Simulation summary

At the DFT-r2SCAN level, a (100) slab of protactinium (space group Fm-3m) shows a surface energy γ of 1.9 J m⁻².
At the r²SCAN+rVV10 level, a (02-21) slab of MgH2F4 (space group R-3) shows a surface energy γ of 0.3 J m⁻².
According to DFT-r2SCAN, a (112) slab of W2NiB2 (space group Immm) (treated as non-magnetic) has a surface energy γ of 3.2 J m⁻².
According to DFT-r2SCAN, a (112) slab of NdAg2Si2 (space group I4/mmm) has a surface energy γ of 1.2 J m⁻².
According to r²SCAN+rVV10, a (10-12) slab of Pt2HfAl (space group P63/mmc) has a surface energy γ of 2.3 J m⁻².
According to DFT-r2SCAN, a (001) slab of TiGeSe (space group P4/nmm) has a surface energy γ of 0.3 J m⁻².
According to DFT-PBE, a (20-21) slab of AlB2-type yttrium diboride (space group P6/mmm) has a surface energy γ of 2.0 J m⁻².
According to r²SCAN+rVV10, a (110) slab of NbMo4B2As (space group I4/mcm) has a surface energy γ of 2.8 J m⁻².
At the DFT-r2SCAN level, a (101) slab of TiIrGe (space group Pnma) shows a surface energy γ of 1.9 J m⁻².
According to r²SCAN+rVV10, a (10-11) slab of RePd (space group P-6m2) has a surface energy γ of 3.0 J m⁻².
According to r²SCAN+rVV10, a (01-11) slab of SrAlSiH (space group P3m1) (remark: may be polar) has a surface energy γ of 1.1 J m⁻².
At the DFT-PBE level, a (331) slab of CaPd2In (space group Fm-3m) shows a surface energy γ of 0.8 J m⁻².
At the r²SCAN+rVV10 level, the (101) surface of La2BiO2 (space group I4/mmm) shows a surface energy γ of 0.9 J m⁻².
According to r²SCAN+rVV10, a (10-17) slab of 6R-lead iodide (space group R-3m) has a surface energy γ of 0.2 J m⁻².
According to DFT-r2SCAN, a (1-10) slab of AlMo6S8 (space group P1) has a surface energy γ of 0.5 J m⁻².
At the DFT-PBE level, the (010) surface of CsPt (space group Cmcm) shows a surface energy γ of 0.1 J m⁻².
At the r²SCAN+rVV10 level, the (11-20) surface of ZnSnCl6 (space group P312) shows a surface energy γ of 0.3 J m⁻².
At the DFT-r2SCAN level, the (0001) surface of Cu2Al3Ge (space group R3m) shows a surface energy γ of 1.0 J m⁻².
At the DFT-r2SCAN level, a (201) slab of DyCoSi (space group Pnma) shows a surface energy γ of 1.6 J m⁻².
At the DFT-r2SCAN level, a (211) slab of Cu3Au-type Pd3Pb shows a surface energy γ of 1.3 J m⁻².
At the DFT-PBE level, a (110) slab of FeB-type thorium monosilicide shows a surface energy γ of 1.3 J m⁻².
At the DFT-r2SCAN level, a (100) slab of CoAl3O6 (space group Pc) (treated as non-magnetic) shows a surface energy γ of 2.0 J m⁻².
At the DFT-r2SCAN level, a (0001) slab of CaTh2Cu3Si3 (space group P-6m2) (alternative slab cut) shows a surface energy γ of 1.2 J m⁻².
According to r²SCAN+rVV10, a (0001) slab of Ce2Th3N6H2 (space group R-3m) has a surface energy γ of 0.7 J m⁻².